First-principles data

At the LDA (VWN)+SOC level, EuGe2-type barium disilicide shows a density of electronic states g(E) within roughly 0.2 eV on either side of the Fermi level of 0.328 states/eV per atom and a ⟨vF⟩ of 5.464 10⁵ m/s.
At the r2SCAN level, V2Pd3 (I4/mmm) (+3% uniaxial strain along [110], other dimensions held) shows a theoretical VBM–CBM gap of 0.00 eV.
According to HSE06+D3, Hf₂SnS₅Se (#156) has a theoretical VBM–CBM gap of 1.28 eV.
According to optB88-vdW+SOC, MnFeCoNi5 (Amm2) has a density of electronic states g(E) within roughly 0.2 eV on either side of the Fermi level of 0.803 states/eV per atom, a largest on-site spin moment of 3.155 μB and a magnitude of the largest atomic orbital magnetic moment of 0.062 μB.
At the PET-OMat-S (machine-learned potential) level, InSc₄N₅ (#87) (+1.5% isotropic strain within the (001) plane) shows a mean atomic volume of 12.1 Å^3/atom.
According to r2SCAN+D3(BJ), C13H10N4Te5 (C2) (+0.75% biaxial strain in the (010) plane) has a mean atomic volume of 14.8 Å^3/atom.
At the rVV10 level, Sn₂SSe (#160) shows a D_calc of 5.038 g/cm3, a mean nearest-neighbor separation of 2.805 Å, a unit-cell edge length a of 4.108 Å, a unit-cell edge length c of 23.57 Å and an average distance from the Sn site to its 3 nearest neighbors of 2.805 Å.
According to HSE06, Zn₆CAs₂ (#162) (pressurized to 10 GPa) has a mean atomic volume of 15.3 Å^3/atom.
At the PBEsol level, V₅W₃Pd₄ (#44) shows an E_form of -0.13 eV per atom.
According to PET-OMat-S (machine-learned potential), Ru₃Ir₂Co₇ (#156) has a c44 of 100.0 GPa, a Voigt-Reuss-Hill Poisson ratio ν_VRH of 0.263, a vL (polycrystal) of 5.480 km/s, a transverse elastic wave velocity in the polycrystal of 3.110 km/s and a Debye temperature from elastic constants of 444.8 K.
At the optB86b-vdW level, V₃W₃RhGa (#146) shows a theoretical VBM–CBM gap of 0.00 eV.
According to MEAM (force field), Mo₃Pt₅ (#65) (remark: doubtful: it relaxed to a cell whose proportions differ from the given one's by over 8%) has an arithmetic mean of the Voigt and Reuss shear moduli of 77.38 GPa, a Hill Young's modulus EH of 211.2 GPa, an energy per atom referenced to the P4/mmm structure of -39.85 meV/atom, a Voigt-Reuss-Hill Poisson ratio ν_VRH of 0.364, a vL (polycrystal) of 4.527 km/s and a transverse elastic wave velocity in the polycrystal of 2.092 km/s.